When Mn2FeNi3 [P4/mmm] is calculated with LDA, the electronic density of states near the Fermi level (within about 0.2 eV) is 1.459 states/eV per atom, the spin polarisation in the vicinity of the Fermi level is -4.03 % and the largest local spin magnetic moment μ_spin is 2.083 μ_B.
We ran PBEsol on CaCd5Se6 [C2/m] and found that its mean atomic volume is 22.8 Å³/atom.
We ran r2SCAN on Ti2Si5C5Sn2 [R3m] and found that its electronic density of states near the Fermi level (within about 0.4 eV) is 0.316 states/eV per atom, its spin polarisation in the vicinity of the Fermi level is 6.86 % and its largest local spin magnetic moment μ_spin is 0.226 μ_B.
We ran r2SCAN on CrIr [P4/mmm] (on the lattice of VIr) and found that its elastic constant C44 is 161.1 GPa and its largest local spin magnetic moment μ_spin is 2.645 μ_B.
As measured, unstrained As2S3 (phase not stated) has a smallest direct gap of 2.8 eV (single crystal, absorption). When As2S3 (diarsenic trisulfide) [P-1] (+2% biaxial strain in the (001) plane, other dimensions held) is calculated with HSE06+D3, the calculated Eg^dir is 3.100 eV, the strain energy is 3.126 meV/atom and the direction-averaged in-plane stress σip (positive for tension) is 0.971 GPa.
We ran GW (G0W0@r²SCAN) on In2Ga3P4As [Cm] (at 6 GPa) and found that its calculated Eg^dir is 2.200 eV.
We ran r2SCAN on VRh [P4/mmm] (at 3 GPa) and found that its electronic density of states near the Fermi level (within about 0.2 eV) is 1.024 states/eV per atom and its average Fermi velocity is 4.602 10⁵ m/s.
We ran EAM (force field) on Ta3Ni2 [I4/mmm] and found that its elastic constant C44 is 58.86 GPa and its Poisson's ratio (Hill) is 0.392.
We ran TM on In2GaTe2S [P4mm] (at 2 GPa) and found that its electronic density of states near the Fermi level (within about 0.2 eV) is 0.386 states/eV per atom.
When Re4FeAl5 [P4/mmm] is calculated with HSE06, the electronic density of states near the Fermi level (within about 0.2 eV) is 0.670 states/eV per atom.
We ran r²SCAN+rVV10 on CSe2 (carbon diselenide) [Pa-3] (at 1.5 GPa) and found that its electron band mass is 1.48 mₑ.
We ran HISS on Eu2MgZnAl6 [C222] (-1.5% biaxial strain in the (100) plane) and found that its total magnetic moment per atom is 1.41 μB per atom.